Computed values

Ti4GeBCP (space group P-6m2, #187), (2,2) superlattice
functional: PET-OMat-S (machine-learned potential)
heat of formation: -0.8 eV/atom

TlInSb4 (space group P6/mmm), 2 + 2 superlattice
functional: TPSS
remark: doubtful: it includes the strain energy of another functional's geometry
heat of formation: 0.0 eV/atom